{"formula": "BNi2Rh4Ti2", "sg": "I4/mmm", "case": "ε_[110] = +1%, uniaxial", "xc": "r2SCAN meta-GGA", "mean density of states in a window of roughly ±0.2 eV centred on E_F [states/eV per atom]": 0.644, "strain energy [meV/atom]": 0.908, "uniaxial tensile stress (negative in compression) [GPa]": 2.269}
{"formula": "AlCoMnPt", "sg": "F-43m", "xc": "r2SCAN+rVV10", "mean density of states in a window of roughly ±0.2 eV centred on E_F [states/eV per atom]": 0.208, "mean Fermi speed [10⁵ m/s]": 7.911, "spin polarization near the Fermi level [%]": 75.85, "maximum site-projected spin moment [Bohr magnetons]": 3.628}
{"formula": "CoMn", "sg": "Pm-3m", "case": "+4.5% uniaxial deformation along [001], cell otherwise fixed", "xc": "DFT-LDA", "element-resolved orbital moment for the most magnetic element [Bohr magnetons]": 0.030, "strain energy [meV/atom]": 21.43, "uniaxial tensile stress (negative in compression) [GPa]": 14.00}
{"formula": "F2H4LuSc", "sg": "I4/mmm", "xc": "HSE12s", "calculated E_g (direct) [eV]": 4.002}
{"formula": "AsB4P3", "sg": "I-42m", "xc": "AM05", "hole eff. mass (directional harmonic avg.) [m₀]": 0.275}
{"formula": "NiPb4", "sg": "P3121", "xc": "HSE06 hybrid DFT", "calculated E_g [eV]": 0.00}
{"formula": "AlFeSe4Sr", "sg": "P4/nbm", "case": "at a pressure of 2 GPa", "xc": "WC", "calculated E_g [eV]": 0.00}
{"formula": "palladium diselenide", "sg": "Pnnm", "xc": "r2SCAN meta-GGA", "mean density of states in a window of roughly ±0.2 eV centred on E_F [states/eV per atom]": 0.541}
{"formula": "N8Ti3Y5", "sg": "R-3m", "case": "ε_[1-100] = -0.8%, uniaxial", "xc": "HISS", "calculated E_g [eV]": 0.00}
{"formula": "zinc chloride", "sg": "Pnnm", "xc": "PBE0", "calculated E_g (direct) [eV]": 5.490}
{"formula": "AgAlCdTe3", "sg": "Cm", "case": "under biaxial strain of +1.6% in the (001) plane", "xc": "r2SCAN meta-GGA", "remark": "doubtful", "hole eff. mass (directional harmonic avg.) [m₀]": 0.270}
{"formula": "AlFeRuTa", "sg": "F-43m", "xc": "r2SCAN meta-GGA", "bulk elastic modulus [GPa]": 246}
{"formula": "FeMn5", "sg": "Cm", "case": "(100)-plane biaxial strain: +1.6%, cell clamped out of plane", "xc": "GGA-PBEsol", "calculated E_g [eV]": 0.00}
{"formula": "Co4PdPt", "sg": "Cm", "case": "spins ferromagnetic", "xc": "GGA-PBEsol", "total magnetic moment per atom [μB per atom]": 1.26}
{"formula": "TiFe2Al", "sg": "P4/mmm", "case": "-0.75% biaxial strain in the (100) plane", "xc": "vdW-DF2", "volume [A^3/atom]": 12.8}
{"formula": "BaAgGa3", "sg": "I4mm", "xc": "PET-OMat-S (machine-learned potential)", "remark": "without LO-TO splitting", "highest-frequency Γ mode without LO–TO splitting [1/cm]": 149}